DFT results

Crystal, Symmetry, Method, ΔE_f [eV per atom]
hafnium zirconium titanium selenide HfZrTi₂Se₈, "Pmm2, orthorhombic", GGA-PBEsol, -1.04
intermetallic Ni₄Al₃In, "Im-3m, cubic", PET-OMat-S (machine-learned potential), -0.45